First-principles data

PBEsol predicts that layered hexagonal (held flat) AlN with La on 16.7% of the cation sites (clamped to the wurtzite phase's (0001) plane at +2% biaxial strain, one quasi-random Al40La8N48 cell) (remark: not checked against measurements) has an energy relative to the wurtzite film of 316.3 meV per formula unit.

r2SCAN+rVV10 predicts that the reaction O-H* + GaMe3 → O-GaMe2* + CH4 (first ligand exchange) on Si(100)-(2×1) with each dimer carrying OH on one atom and H on the other, OH always on the same side of the row (A = 1.18 nm² per surface cell) (remark: this method missed its lab check on barriers; includes a rearrangement after desorption) has an overall barrier (largest rise from any state to a later one, desorption included) of 0.87 eV.

r²SCAN gives C migration by the interstitial mechanism in ZrN [Fm-3m] (at rest C takes a site of N and pushes that atom out, at the highest saddle for diffusion in three dimensions, C next to 4 N and 4 Zr) a Bader charge of C of -1.14 e and a Bader volume of C of 8.6 Å³.

rev-vdW-DF2 gives the reaction Mo(N(CH3)2)* + H* → Mo* + HN(CH3)2* on Si-terminated Mo3Si(110) (remark: the saddle is only one stage's, and another may be higher; DFT didn't follow the whole path) a Mo-N distance in the transition state (breaking bond) of 2.11 Å, a N-H distance in the transition state (forming bond) of 1.60 Å, a magnitude of the transition state's imaginary frequency (rigid slab) of 1145 cm-1, a net Bader charge on the adsorbate in the transition state of 0.03 e and a zero-point correction to the forward barrier of -0.10 eV.

RPBE//rev-vdW-DF2 gives adsorbed MoO$_2$I$_2$ on silicon-terminated MoSi$_2$(10-11) (hexagonal polymorph) (remark: the same calculation in rev-vdW-DF2 missed its lab check) an adsorption energy (negative if bound) of -1.69 eV and a formation energy (against Mo(s), HI(g), H2O(g) and H2(g)) of -2.52 eV.

rev-vdW-DF2 gives AlHCp adsorbed on Al-terminated RuAl(100) a shortest bond from adsorbate Al to surface Ru of 2.42 Å, a shortest bond from adsorbate Al to surface Al of 2.55 Å, a shortest bond from adsorbate H to surface Al of 1.79 Å, a Al-C bond length within the adsorbate of 2.18 Å, a longest C-C bond length within the adsorbate of 1.46 Å and a Al-H bond length within the adsorbate of 1.76 Å.

r²SCAN gives an In atom (bonded to 6 O; 3.98 Å from the defect) at an O vacancy (charge 0; the missing O was bonded to 3 In and 1 Ga; nearest metals In at 1.9 Å, In at 2.2 Å, In at 2.5 Å, Ga at 3.1 Å and Ga at 3.5 Å) in amorphous indium gallium oxide with an atomic In:Ga ratio of 3:1 (remark: such values missed their lab check, which had only other elements; a learned potential made the glass; it may ionize in a larger cell; includes a lasting rearrangement of the glass; the sign means little, as η is near 1) a quadrupole coupling C_Q of ¹¹⁵In of 177 MHz and a field-gradient asymmetry η of 1.

HSE06-D3(BJ)//r2SCAN+rVV10 gives the reaction O-H* + SiHCl3 → O-SiCl3* + H2 on non-crystalline Al$_2$O$_3$ with 7.2 surface OH groups per square nanometer (A = 1.11 nm² per cell) (remark: r2SCAN+rVV10 missed its lab check on barriers; a higher saddle may lie on the way; includes a surface proton's move; one patch of a glass that a learned potential made; other bonds change too; the slab has a lower form) an activation barrier (from the adsorbed state) of 0.77 eV.

PBEsol predicts that an isolated Mo adatom on W(110) under 1.5% biaxial tensile strain (remark: not checked against measurements) has a hopping diffusion barrier in the easiest direction of 0.833 eV.

r2SCAN+rVV10 predicts that the reaction Si-O + HBr → Si-Br + H-O of one molecule with one Si-O bond in organosilicate glass (SiCOH) in porous form (methyl:Si = 2:3, cell formula Si$_{27}$C$_{18}$O$_{45}$H$_{54}$) (scission of a representative 1.62 Å bond, with 3 O and 1 C around the attacked silicon and 2 Si subtending 141° at the leaving oxygen) (remark: the glass is a bond-switching model; rough, as the saddle's unstable mode wasn't resolved) has a zero-point correction to the transition-state energy (relative to the free gas and the empty glass) of 0.12 eV.

r²SCAN gives N occupying the oxygen site in amorphous 2:1:3 In-Ga-Zn oxide (nearest neighbors of the original O atom: Ga (1.86 Å), Zn (1.99 Å), Zn (2.07 Å), In (2.24 Å)) (remark: a learned potential made the glass; not checked against measurements, and a related check on crystals missed; one site in one model) a transition level above valence band (+1/-1) of 0.10 eV.

ωB97M-V without VV10//ωB97X-D3(BJ) gives gaseous MoCpMe(CO) (name: carbonyl(cyclopentadienyl)(methyl)molybdenum) (remark: not checked against measurements; a ground state's spin is unsure) a mean static electronic polarizability of 18.4 Å³.

HSE06 predicts that substitutional boron on the beryllium site in wurtzite BeO (q = -1, with off-site relaxation of the boron atom) has a distance from B to O (the 2 nearest O among the neighbors of B and of its starting site) of 1.52 Å, a stretching force constant between B and O (the 2 nearest O among the neighbors of B and of its starting site) of 10.9 eV/Å², a distance from B to O (the 3rd nearest O among the neighbors of B and of its starting site) of 1.56 Å, a stretching force constant between B and O (the 3rd nearest O among the neighbors of B and of its starting site) of 6.7 eV/Å², a distance from B to Be (the 2 nearest Be among the neighbors of B and of its starting site) of 1.86 Å and a stretching force constant between B and Be (the 2 nearest Be among the neighbors of B and of its starting site) of 9.4 eV/Å².

scalar-relativistic MP2 predicts that a free pair of neutral silicon and strontium atoms (classical trajectories on the repulsive branch of the lowest potential curve found, at the stated c.m. energy) (remark: not checked against measurements) has a momentum-transfer cross section (at 100 eV) of 3.99 Å², a momentum-transfer cross section (at 300 eV) of 2.26 Å², a momentum-transfer cross section (at 1000 eV) of 1.07 Å² and a momentum-transfer cross section (at 3000 eV) of 0.498 Å².

PBEsol gives polar orthorhombic (Pca21) HfO2 with uncompensated vacancies on 3.12% of the O sites ((111) film at -2% biaxial strain, Hf32O62 cell, uniform polarization reversal through the tetragonal structure) (remark: not checked against measurements) a switching barrier of 65.0 meV per formula unit, an energy of the reversed state relative to the start, with the dopants left in place of -1.2 meV per formula unit and a spontaneous polarization (half the charge switched along c) of 59.9 μC/cm².

r2SCAN+rVV10 predicts that (3-aminopropyl)triethoxysilane adsorbed on bare Mo(110) (coverage 0.65 per nm², intact) has a net Bader charge on the adsorbate of -0.28 e and a work function change on adsorption of -1.78 eV.

HSE06-D3(BJ)//r2SCAN+rVV10 predicts that an inhibitor layer of butanal (bound by butanal + H* → C4H9O*) on OH- and NH-terminated β-Si$_3$N$_4$(0001) (6.0 OH/nm², 6.0 NH/nm²) (A = 1.50 nm² per cell) (remark: r2SCAN+rVV10 missed its lab check on layers' densities and losses; the slab has a lower form; this layer may not form) has a saturation coverage (until sites run out or further molecules gain over 0.5 eV less than the first) of 5.3 molecules per nm².

rev-vdW-DF2 on r2SCAN+rVV10 geometries predicts that free-standing monolayer 1H-MoS$_2$ at 2% biaxial tension with two S vacancies, one in each face and as close as possible, plus one adsorbed Ru atom (remark: the same calculation in r2SCAN+rVV10 missed its lab check) has a binding energy (at its deepest site, against the free atom, positive if bound) of 5.10 eV, an energy relative to the free atom (at the transition state for passing through) of -3.82 eV, an energy relative to an adatom on the pristine sheet (at its deepest site) of -1.81 eV and an energy relative to an adatom on the pristine sheet (at the transition state for passing through) of -0.53 eV.

ωB97M-V//ωB97X-D3(BJ) predicts that the gas-phase dissociative electron attachment e⁻ + MoEtCl4 → MoCl4 + C2H5⁻ (remark: not checked against measurements) has a thermochemical threshold energy at 0 K of 1.12 eV.

RPBE//rev-vdW-DF2 gives CH$_3$CH$_2$CH$_2$C(ads) on Rh(211) (remark: the same calculation in rev-vdW-DF2 missed its lab check) a formation energy (against CH4(g) and H2(g)) of 3.58 eV.

ωB97X-D3(BJ) predicts that gaseous WPhCl5⁺ (doublet, cation of: pentachloro(phenyl)tungsten) has a Hirshfeld charge on the W atom of 0.59 e, a Hirshfeld charge on the phenyl ligand of 0.43 e, a least positive Hirshfeld charge on one Cl atom of -0.01 e, a most positive Hirshfeld charge on one Cl atom of 0.01 e, a Hirshfeld spin population on the W atom of 0.03 and a Hirshfeld spin population on the phenyl ligand of 0.73.

LDA predicts that a (111)-stacked superlattice of perovskite-structured SrTiO$_3$ and BaTiO$_3$ (alternating 3 and 1 cation layers, stress-free, space group P1, pseudocubic axes with a ≤ b ≤ c) (remark: not checked against measurements; omits the quantum motion that keeps real SrTiO3 non-polar) has a mean polar displacement of Ti along a of 0.028 Å, a mean polar displacement of Ti along b of 0.030 Å and a mean polar displacement of Ti along c of 0.038 Å.

r2SCAN with semicore states predicts that an O atom (bonded to 3 In and 1 Zn at 1.96 to 2.30 Å) in low-density a-InGaZnO$_4$ (ρ = 5.53 g/cm³) (quenched sample no. 2, free of defects) (remark: such values missed their lab check; a learned potential made the glass) has a quadrupole coupling C_Q of ¹⁷O of -1.69 MHz.

PBEsol on r2SCAN geometries gives B at an Ti site in a-Ti$_{42}$C$_{17}$N$_{41}$ (mean across local environments, one per site) (remark: not checked against measurements; a learned potential made the glass; sites were chosen for an easy hop of the host's atom) a barrier to hop into a neighbouring Ti vacancy of 1.71 eV.